compound; space group; case; functional; remark; result
orthorhombic Cs1 Cu1 La2 Se4; Cmcm; -; DFT-HSE06; -; formation energy -1.80 eV/atom
TiSn7O16; C2; -; r2SCAN+rVV10; -; bulk modulus 207 GPa
cubic ordered RhIn0.5Al0.5; Fm-3m; (221) face; r2SCAN+rVV10; -; surface energy γ 2.03 J m-2
kilchoanite (tricalcium disilicate); -; -; an estimate of Ce³⁺'s light (r2SCAN+U ΔSCF and a learned potential's force constants, scaled to measurement); -; predicted energy of the 5d–4f luminescence of Ce³⁺ 3.10 eV
Co7Ge; Pmm2; -; DFT-r2SCAN; -; lowest E_f (antisite pair) 0.04 eV
monoclinic Al1 As2 Fe1 O8; C2/m; -; r2SCAN+U; -; bulk modulus 107 GPa
tetragonal Cu3 O6 Sr2 Y1; P4/mmm; -; DFT-r2SCAN; -; "G 49 GPa; elastic modulus (E) 130 GPa"
orthorhombic As1 In3 Se3; Pmm2; -; DFT-HSE06; -; calculated smallest valence-to-conduction band separation at the same k-point 1.02 eV
SrPtSn; P-62m; (11-21) surface; DFT-PBEsol; -; surface energy γ 0.80 J m-2
orthorhombic Al1 As2 Cs6 Li5 S2 Te2; Pccm; (010) face; band alignment in G0W0 (on r2SCAN's bands); -; "G0W0 ionization potential 2.50 eV; E_vac − E_CBM (G0W0, most stable face) -0.44 eV"
rhombohedral Ba7 O21 Ta6; R-3m; -; DFT-r2SCAN; -; mean atomic volume 14.2 A^3/atom
trigonal Ga1 O18 Ti36; P3m1; -; DFT-r2SCAN; the magnetic order is undecided; total magnetic moment per atom 0.00 μB/atom
monoclinic Ta33 Zn7; P21/m; -; DFT-r2SCAN; -; "ρ 15.34 g/cm3; cohesive energy E_c 6.79 eV/atom; DOS at the Fermi level 0.99 per eV per atom"
angelellite (Fe4O3(AsO4)2); -; -; DFT-HSE06; -; calculated energy band gap 3.41 eV
tetragonal ordered Mg0.5Zn0.5Te; I-42d; interstitial H; r2SCAN+rVV10; -; "binding energy of a single interstitial H atom -1.84 eV; excess volume of the cell with one added H atom over the pristine cell 2.0 Å^3; Δμ_tot of the cell upon incorporation of a single H atom 1 Bohr magnetons"
triclinic Cs1 Li11 S16 Sb3 Ta1; P-1; -; r2SCAN+rVV10; -; "ρ 2.81 g/cm3; cohesive energy E_c 3.71 eV/atom"
Ti7Al13; P4/mmm; -; DFT-r2SCAN; -; total magnetic moment per atom 0.00 μB/atom
orthorhombic Be2 Nd1 Pt3; Cmmm; -; DFT-r2SCAN; -; "G 50 GPa; elastic modulus (E) 136 GPa"
orthorhombic Be1 Se2 Zn1; Pna21; (110) face; DFT-r2SCAN; -; surface energy γ 0.43 J m-2
orthorhombic Bi3 C2 Ti4; Immm; -; r2SCAN+rVV10; -; "ρ 7.81 g/cm3; formation energy ΔE_cp relative to the most competing phases 95 meV per atom; cohesive energy E_c 5.25 eV/atom; DOS at the Fermi level 0.49 per eV per atom"
orthorhombic Al2 Ni1 Sc1; Cmcm; (021) face, spin-restricted; DFT-r2SCAN; -; surface energy γ 1.82 J m-2
Zn2SnSiN4; Pna21; -; r2SCAN+rVV10; -; formation energy -0.55 eV/atom
Bi10MnTe7; P3m1; -; r2SCAN+rVV10; -; "G 19 GPa; elastic modulus (E) 48 GPa"
TlAgMgCdSe4; P2221; (101) surface; DFT-r2SCAN; -; surface energy γ 0.36 J m-2